Ni₃Sn₂V(PO₄)₆ (R3) by r2SCAN+U => mean Bader basin volume (Ni) 8.8 Å³, mean Bader basin volume (Sn) 11.0 Å³, mean Bader basin volume (V) 7.1 Å³, mean Bader basin volume (P) 2.9 Å³, mean Bader basin volume (O) 14.8 Å³